Computed values

HSE06+D3 run on Ga5Al3Se7S (P3m1), at 2 GPa finished: calculated lowest direct bandgap = 1.848 eV, reciprocal of the direction-averaged inverse hole effective mass = 0.457 mₑ
LDA run on HgMnCl₆ (C2/m, #12) finished: calculated E_gap = 0.35 eV
PBEsol run on Hf₆PtSn (P-3, #147) finished: density of states within about 0.4 eV of the Fermi energy = 0.832 states/eV per atom, ΔE relative to the Pm-3 configuration = -31.06 meV per atom
HSE06+D3 run on ordered InTe₀.₂₅Se₀.₂₅S₀.₅ (P1, #1) finished: cell volume per atom = 30.4 Å3/atom